Relaxed structures from a DFT study of Ni on Ga's site at the As core of the 90° Shockley partial in GaAs (F-43m)

They can include metastable forms and reference structures, such as a clean host or a free molecule. Learned potentials proposed many of the starting structures, and made any amorphous part.

The defect in the dipole's cell (As288Ga287Ni, net moment 3 μB), relaxed in r2SCAN:
576
Lattice="19.6274 -19.6999 0.0151 21.968 19.6999 -0.0305 0 0 16.0337" pbc="T T T"
As 15.687 -13.532 0.014
As 22.624 -13.537 0.005
Ga 17.997 -12.71 0.009
As 10.988 -10.275 0.028
As 17.971 -10.248 0.007
Ga 20.287 -9.433 0.005
As 20.323 -6.974 0.005
As 27.202 -6.989 0
Ga 22.639 -6.152 0.002
Ga 29.505 -6.197 0.019
Ga 8.601 -6.128 0.016
Ga 15.701 -6.145 0.001
As 36.226 -3.788 -0.01
As 8.506 -3.666 0.016
As 22.759 -3.692 0
As 29.562 -3.742 0.014
Ga 3.812 -2.87 0.011
Ga 18.186 -2.87 0.001
Ga 25.078 -2.863 -0.007
As 18.524 -0.424 0.001
Ga 1.109 0.421 0.014
As 21.137 2.873 -0.005
As 14.354 3.001 -0.008
Ga 23.47 3.708 -0.007
Ga 16.641 3.754 -0.002
As 30.619 6.086 0.041
As 16.71 6.188 0.006
As 23.584 6.163 -0.002
Ga 32.976 6.92 0.049
Ga 19.005 6.995 -0.002
Ga 25.918 6.971 0.004
As 12.134 9.414 -0.012
As 19.024 9.441 0.003
As 25.951 9.434 -0.001
Ga 14.43 10.212 0.027
Ga 21.322 10.267 -0.006
Ga 28.281 10.251 0.013
As 21.281 12.723 -0.01
As 28.25 12.719 -0.007
Ga 16.687 13.473 -0.009
Ga 23.585 13.543 -0.013
As 23.474 15.999 -0.024
Ga 18.845 16.812 -0.021
As 3.458 -0.417 0.067
Ga 7.901 0.411 0.063
As 35.455 2.879 0.102
Ga 30.591 3.593 0.135
As 14.403 12.65 0.069
Ga 31.871 -2.998 0.217
Ga 13.892 0.618 0.257
As 32.418 -0.613 0.734
Ga 11.633 0.612 1.316
As 34.719 -0.601 1.74
Ga 12.178 -6.061 1.945
As 12.237 -3.574 1.856
Ga 24.319 0.427 1.933
As 10.968 2.933 1.898
Ga 8.703 7.014 1.947
As 16.987 -16.807 2.005
Ga 19.284 -15.984 2.012
As 19.172 -13.531 2.01
As 26.046 -13.504 1.988
Ga 14.439 -12.763 2.012
Ga 21.472 -12.713 2.007
As 14.47 -10.271 2.008
As 21.439 -10.259 2.006
As 28.307 -10.256 1.99
Ga 30.616 -9.504 2.002
Ga 9.826 -9.405 2.029
Ga 16.797 -9.438 2.013
Ga 23.739 -9.433 2.006
As 30.606 -7.078 2.009
As 16.84 -6.967 2.018
As 23.766 -6.982 2.005
As 9.83 -6.908 2.015
Ga 19.175 -6.154 2.011
Ga 26.07 -6.176 2.001
As 5.025 -3.675 2.024
As 19.302 -3.692 2.017
As 26.159 -3.721 1.998
Ga 35.101 -3.014 2.005
Ga 21.639 -2.858 2.002
Ga 28.461 -2.936 2.013
Ga 14.677 -2.818 1.98
As 28.771 -0.486 1.952
As 21.963 -0.41 1.984
Ga 17.49 0.421 2.027
Ga 39.273 0.444 1.966
As 4.239 2.873 1.997
As 17.713 2.875 2.004
As 24.627 2.872 1.988
Ni 34.069 3.522 1.964
Ga 20.019 3.703 2.003
Ga 27.002 3.664 1.999
Ga 6.49 3.758 1.96
Ga 13.212 3.823 1.973
As 34.142 5.946 1.992
As 27.092 6.134 2.002
As 13.27 6.24 2.003
As 20.128 6.157 2.003
Ga 29.449 6.928 2.043
Ga 15.576 6.989 2.011
Ga 22.439 6.988 2.003
As 15.581 9.424 2.026
As 22.474 9.446 2.001
As 29.468 9.421 2.014
Ga 17.872 10.246 2.008
Ga 24.791 10.268 2.001
As 17.831 12.693 2.006
As 24.762 12.73 1.994
Ga 20.116 13.531 1.995
Ga 27.082 13.562 2
As 20.003 15.984 1.982
Ga 22.284 16.819 1.978
As 21.964 19.275 1.979
Ga 32.89 -6.292 2.116
Ga 7.345 -2.804 2.061
As 15.193 -0.402 2.062
Ga 4.642 0.427 2.06
As 32.852 -3.863 2.239
As 7.029 -0.348 2.2
As 31.727 2.751 2.166
Ga 30.997 0.427 2.453
As 11.756 -0.367 3.65
Ga 11.18 -2.762 3.915
As 38.067 -0.417 3.906
Ga 27.631 0.403 3.905
Ga 35.682 0.485 3.867
As 35.379 2.919 3.865
Ga 9.858 3.807 3.928
As 9.847 6.236 3.944
As 20.442 -16.822 4.014
Ga 22.729 -15.991 4.017
As 15.679 -13.547 4.004
As 22.619 -13.542 4.012
Ga 17.992 -12.722 4.011
Ga 24.907 -12.719 4.007
As 10.988 -10.288 4.018
As 17.972 -10.261 4.011
As 24.865 -10.274 4.008
Ga 27.159 -9.477 3.999
Ga 13.304 -9.4 3.998
Ga 20.287 -9.442 4.01
As 20.325 -6.984 4.01
As 27.157 -7.044 4.006
As 13.324 -6.906 3.983
Ga 29.466 -6.331 4.012
Ga 22.637 -6.155 4.007
Ga 15.679 -6.116 4.019
Ga 8.675 -6.017 4.026
As 29.457 -3.919 4.002
As 36.234 -3.76 4.026
As 22.754 -3.699 4.004
As 15.775 -3.646 4.03
As 8.697 -3.505 4.029
Ga 3.786 -2.882 4.017
Ga 18.156 -2.851 4.017
Ga 25.068 -2.877 3.999
As 3.449 -0.426 4.015
As 25.333 -0.426 3.975
Ga 1.126 0.425 3.992
Ga 20.864 0.424 4.02
As 28.12 2.824 4.035
As 14.287 2.877 3.96
As 21.148 2.874 4.004
As 7.575 2.995 3.987
Ga 16.583 3.691 4.003
Ga 23.482 3.704 3.997
Ga 37.717 3.687 3.966
As 16.682 6.144 4.013
As 23.596 6.165 4.001
Ga 32.976 6.901 3.956
Ga 12.138 7.022 4.004
Ga 18.984 6.966 4.006
Ga 25.931 6.982 4.001
As 12.13 9.447 4.01
As 19.012 9.418 4.007
As 25.973 9.454 4.001
Ga 14.439 10.201 4.038
Ga 21.311 10.254 4.005
Ga 28.307 10.29 4.008
As 21.272 12.709 3.999
As 28.308 12.778 3.998
Ga 16.688 13.492 4.017
Ga 23.575 13.532 3.995
As 23.456 15.987 3.985
Ga 18.847 16.834 3.976
As 18.511 -0.406 4.07
Ga 14.056 0.409 4.052
Ga 30.545 3.585 4.112
As 30.61 6.079 4.068
As 14.422 12.628 4.078
Ga 31.664 -3.033 4.242
Ga 8.06 0.608 4.274
As 31.143 -0.633 4.768
Ga 10.315 0.605 5.338
As 28.843 -0.624 5.763
As 34.78 -0.46 5.911
Ga 39.245 0.427 5.918
As 10.943 2.926 5.909
As 16.957 -16.821 6.002
Ga 19.266 -15.996 6.014
As 19.161 -13.54 6.018
As 26.045 -13.502 6.024
Ga 14.507 -12.713 6.006
Ga 21.466 -12.723 6.018
As 21.431 -10.267 6.017
As 28.31 -10.257 6.003
As 14.484 -10.241 6.002
Ga 30.611 -9.479 6.031
Ga 9.827 -9.415 6.021
Ga 16.813 -9.428 6.012
Ga 23.731 -9.444 6.01
As 30.605 -7.05 6.039
As 16.852 -6.966 6.009
As 23.754 -6.994 6.013
As 9.831 -6.916 6.025
Ga 19.184 -6.154 6.012
Ga 26.058 -6.203 6.012
Ga 12.174 -6.064 6.006
As 26.124 -3.758 6.012
As 5.001 -3.703 6.013
As 19.311 -3.697 6.009
As 12.227 -3.571 6.004
Ga 28.423 -3.027 5.987
Ga 21.647 -2.864 6.01
Ga 35.077 -2.924 6.009
Ga 7.311 -2.826 6.013
As 21.974 -0.417 6.018
Ga 4.477 0.424 6.045
Ga 24.295 0.438 6
As 4.235 2.881 6.009
As 17.694 2.868 6.012
As 24.607 2.882 6.014
Ga 13.233 3.722 5.971
Ga 20.013 3.692 6.006
Ga 26.964 3.695 6.008
Ga 34.262 3.674 5.967
Ga 6.499 3.76 6.018
As 34.156 6.142 5.999
As 13.258 6.168 5.992
As 20.124 6.15 6.01
As 27.081 6.156 6.014
Ga 8.709 7.006 5.965
Ga 15.556 6.965 6.018
Ga 22.438 6.977 6.005
Ga 29.434 6.958 6.039
As 15.575 9.406 6.039
As 22.471 9.436 6.007
As 29.462 9.439 6.02
Ga 17.87 10.227 6.012
Ga 24.789 10.254 6.004
As 17.838 12.673 6.009
As 24.753 12.715 5.998
Ga 20.116 13.535 6
Ga 27.071 13.54 5.996
As 20.003 15.992 5.984
Ga 22.286 16.827 5.987
As 21.975 19.286 5.961
Ga 32.9 -6.281 6.092
Ga 14.637 -2.789 6.056
As 6.765 -0.41 6.095
Ga 17.326 0.424 6.07
As 31.913 2.83 6.137
As 32.868 -3.848 6.17
As 14.93 -0.337 6.196
Ga 32.549 0.453 6.451
As 10.193 -0.395 7.655
Ga 10.821 -2.789 7.915
As 25.502 -0.42 7.939
Ga 27.899 0.419 7.898
Ga 35.928 0.398 7.875
Ga 9.873 3.776 7.928
As 20.432 -16.824 8.02
Ga 22.722 -15.993 8.024
As 15.679 -13.534 8.021
As 22.624 -13.537 8.022
Ga 17.998 -12.713 8.025
Ga 24.905 -12.678 8.016
As 10.984 -10.262 8.036
As 17.968 -10.251 8.023
As 24.879 -10.235 8.016
Ga 13.316 -9.425 8.011
Ga 20.286 -9.435 8.021
Ga 27.182 -9.435 8.007
As 20.323 -6.975 8.022
As 27.202 -6.989 8.017
As 13.354 -6.948 7.99
Ga 22.639 -6.152 8.019
Ga 29.506 -6.197 8.036
Ga 8.601 -6.13 8.03
Ga 15.701 -6.145 8.017
As 36.223 -3.785 7.999
As 8.507 -3.668 8.032
As 15.826 -3.686 8.014
As 22.761 -3.691 8.018
As 29.563 -3.741 8.03
Ga 3.811 -2.87 8.028
Ga 18.186 -2.87 8.019
Ga 25.081 -2.862 8.011
As 18.524 -0.424 8.019
As 38.227 -0.434 7.959
Ga 1.107 0.42 8.029
Ga 20.848 0.425 8.004
As 35.443 2.83 7.998
As 7.629 2.884 7.998
As 21.136 2.873 8.016
As 28.188 2.857 7.983
As 14.354 3.001 8.009
Ga 23.468 3.709 8.015
Ga 37.756 3.707 7.993
Ga 16.64 3.755 8.015
As 30.607 6.1 8.046
As 9.841 6.208 7.963
As 16.71 6.189 8.023
As 23.585 6.164 8.016
Ga 32.949 6.944 8.005
Ga 12.139 6.984 7.994
Ga 19.005 6.996 8.015
Ga 25.919 6.973 8.019
As 12.134 9.414 8.005
As 19.024 9.442 8.02
As 25.951 9.435 8.015
Ga 14.43 10.211 8.043
Ga 21.323 10.267 8.01
Ga 28.281 10.251 8.025
As 21.281 12.723 8.006
As 28.25 12.719 8.009
Ga 16.687 13.474 8.006
Ga 23.585 13.543 8.003
As 23.473 15.999 7.992
Ga 18.847 16.804 7.993
As 3.456 -0.417 8.084
Ga 7.901 0.411 8.079
Ga 30.601 3.614 8.094
As 14.403 12.649 8.085
Ga 31.874 -3.008 8.231
Ga 13.892 0.618 8.274
As 32.431 -0.62 8.737
Ga 11.633 0.613 9.332
As 34.724 -0.61 9.756
As 12.237 -3.574 9.873
As 10.968 2.933 9.914
As 16.982 -16.815 10.021
Ga 19.286 -15.984 10.027
As 19.171 -13.532 10.026
As 26.046 -13.504 10.005
Ga 14.475 -12.752 10.03
Ga 21.474 -12.714 10.024
As 14.467 -10.266 10.025
As 21.439 -10.258 10.023
As 28.307 -10.256 10.007
Ga 30.616 -9.504 10.019
Ga 9.824 -9.403 10.046
Ga 16.8 -9.438 10.03
Ga 23.74 -9.432 10.023
As 30.606 -7.078 10.026
As 16.84 -6.967 10.035
As 23.769 -6.98 10.022
As 9.831 -6.907 10.032
Ga 19.175 -6.154 10.028
Ga 26.073 -6.172 10.018
Ga 12.178 -6.061 9.962
As 5.025 -3.676 10.04
As 19.303 -3.692 10.034
As 26.166 -3.716 10.015
Ga 35.105 -3.027 10.023
Ga 21.641 -2.858 10.019
Ga 28.471 -2.929 10.031
Ga 14.677 -2.818 9.998
As 28.79 -0.473 9.967
As 21.968 -0.409 10.001
Ga 17.489 0.421 10.044
Ga 24.325 0.428 9.95
Ga 39.272 0.434 9.982
As 4.24 2.873 10.012
As 17.712 2.875 10.021
As 24.638 2.874 10.005
Ga 34.165 3.569 10.021
Ga 20.018 3.704 10.021
Ga 27.018 3.667 10.017
Ga 6.491 3.758 9.976
Ga 13.212 3.823 9.989
As 27.093 6.137 10.019
As 34.105 6.07 10.01
As 13.27 6.241 10.02
As 20.129 6.158 10.02
Ga 8.703 7.014 9.964
Ga 15.576 6.989 10.028
Ga 22.44 6.99 10.02
As 15.581 9.424 10.043
As 22.474 9.448 10.018
As 29.467 9.424 10.032
Ga 17.871 10.248 10.025
Ga 24.791 10.268 10.018
As 17.83 12.695 10.023
As 24.763 12.73 10.011
Ga 20.117 13.528 10.012
Ga 27.083 13.561 10.017
As 20.004 15.98 9.998
Ga 22.284 16.817 9.995
As 21.965 19.274 9.996
Ga 32.891 -6.295 10.133
Ga 7.346 -2.806 10.078
As 15.192 -0.402 10.079
Ga 4.642 0.426 10.076
Ga 29.446 6.934 10.06
As 7.03 -0.349 10.216
As 31.713 2.773 10.159
As 32.853 -3.865 10.257
Ga 31.038 0.399 10.472
As 11.754 -0.367 11.667
Ga 11.179 -2.763 11.931
As 38.079 -0.427 11.929
Ga 27.647 0.408 11.923
Ga 35.692 0.422 11.901
Ga 9.858 3.807 11.945
As 20.445 -16.822 12.028
Ga 22.732 -15.99 12.031
As 15.678 -13.545 12.032
As 22.62 -13.541 12.028
Ga 17.998 -12.721 12.03
Ga 24.908 -12.718 12.023
As 10.986 -10.272 12.044
As 17.971 -10.26 12.03
As 24.866 -10.273 12.024
Ga 27.16 -9.475 12.015
Ga 13.307 -9.397 12.024
Ga 20.288 -9.442 12.027
As 20.327 -6.983 12.027
As 27.159 -7.043 12.023
As 13.324 -6.904 12
Ga 29.468 -6.33 12.029
Ga 22.639 -6.153 12.024
Ga 15.679 -6.115 12.037
Ga 8.676 -6.019 12.045
As 29.461 -3.916 12.02
As 22.758 -3.697 12.02
As 15.775 -3.645 12.046
As 8.697 -3.507 12.046
Ga 3.786 -2.883 12.033
Ga 18.157 -2.851 12.034
Ga 25.074 -2.874 12.016
As 3.449 -0.426 12.032
As 25.345 -0.421 11.991
Ga 1.126 0.424 12.01
Ga 20.865 0.424 12.035
As 28.156 2.828 12.046
As 14.286 2.877 11.977
As 21.151 2.874 12.019
As 35.418 2.861 12.023
As 7.575 2.995 12.003
Ga 16.582 3.692 12.02
Ga 23.486 3.704 12.012
Ga 37.757 3.696 11.993
As 16.682 6.145 12.03
As 9.847 6.236 11.961
As 23.599 6.166 12.018
Ga 32.952 6.931 12.034
Ga 12.138 7.022 12.021
Ga 18.983 6.967 12.023
Ga 25.934 6.983 12.022
As 12.13 9.447 12.027
As 19.012 9.419 12.024
As 25.973 9.454 12.018
Ga 21.311 10.254 12.022
Ga 28.308 10.289 12.03
As 21.272 12.71 12.017
As 28.308 12.777 12.016
Ga 16.687 13.491 12.036
Ga 23.575 13.531 12.012
As 23.456 15.986 12.002
Ga 18.85 16.823 11.996
As 36.233 -3.759 12.051
As 18.512 -0.406 12.086
Ga 14.055 0.409 12.069
As 30.604 6.092 12.094
Ga 14.439 10.201 12.056
As 14.422 12.629 12.097
Ga 30.59 3.605 12.169
Ga 31.669 -3.034 12.263
Ga 8.059 0.607 12.29
As 31.156 -0.631 12.794
Ga 10.315 0.605 13.357
As 28.85 -0.621 13.784
Ga 39.247 0.425 13.947
As 10.942 2.927 13.927
As 16.975 -16.822 14.025
Ga 19.278 -15.994 14.03
As 19.164 -13.539 14.037
As 26.045 -13.502 14.04
Ga 14.511 -12.711 14.044
Ga 21.468 -12.722 14.035
As 21.432 -10.266 14.034
As 28.31 -10.257 14.02
As 14.486 -10.239 14.025
Ga 30.611 -9.478 14.048
Ga 16.814 -9.427 14.033
Ga 23.732 -9.442 14.027
As 16.853 -6.965 14.027
As 23.755 -6.993 14.03
As 9.831 -6.916 14.046
Ga 19.185 -6.153 14.029
Ga 26.059 -6.201 14.029
Ga 12.175 -6.063 14.025
As 26.126 -3.756 14.029
As 5.001 -3.703 14.03
As 19.312 -3.696 14.025
As 12.227 -3.571 14.02
Ga 28.426 -3.024 14.006
Ga 21.648 -2.864 14.026
Ga 35.079 -2.925 14.041
Ga 7.311 -2.826 14.03
As 34.785 -0.462 13.957
As 21.976 -0.416 14.032
Ga 24.298 0.439 14.013
As 4.236 2.881 14.024
As 17.694 2.868 14.028
As 24.615 2.882 14.024
Ga 13.232 3.722 13.988
Ga 20.013 3.692 14.021
Ga 26.976 3.694 14.021
Ga 6.499 3.76 14.034
As 34.16 6.145 14.039
As 13.258 6.168 14.009
As 20.124 6.151 14.026
As 27.084 6.155 14.033
Ga 8.709 7.006 13.982
Ga 15.556 6.966 14.035
Ga 22.438 6.978 14.022
As 22.471 9.436 14.023
As 29.463 9.438 14.042
Ga 17.87 10.227 14.029
Ga 24.789 10.254 14.022
As 17.839 12.672 14.027
As 24.754 12.715 14.015
Ga 20.117 13.535 14.019
Ga 27.071 13.539 14.014
As 20.004 15.992 14.006
Ga 22.287 16.826 14.005
As 21.977 19.285 13.979
Ga 9.827 -9.414 14.055
As 30.605 -7.05 14.056
Ga 32.9 -6.28 14.111
Ga 14.637 -2.789 14.073
As 6.766 -0.41 14.112
Ga 4.477 0.424 14.062
Ga 17.325 0.424 14.085
Ga 34.273 3.68 14.112
Ga 29.437 6.956 14.081
As 15.575 9.406 14.056
As 32.868 -3.847 14.193
As 14.929 -0.337 14.212
As 31.921 2.835 14.195
Ga 32.553 0.454 14.487
As 10.192 -0.395 15.673
Ga 10.821 -2.789 15.932
Ga 27.888 0.418 15.921
Ga 35.926 0.457 15.911
Ga 9.872 3.776 15.945
As 20.436 -16.823 16.039
Ga 22.723 -15.993 16.041
Ga 24.905 -12.678 16.033
As 24.879 -10.235 16.033
Ga 13.314 -9.426 16.037
Ga 27.182 -9.435 16.023
As 13.354 -6.948 16.008
As 15.826 -3.686 16.03
As 25.494 -0.423 15.955
As 38.216 -0.427 15.982
Ga 20.848 0.425 16.018
As 7.628 2.885 16.016
As 28.176 2.853 16.001
Ga 37.751 3.704 16.005
As 9.841 6.208 15.981
Ga 12.139 6.984 16.011
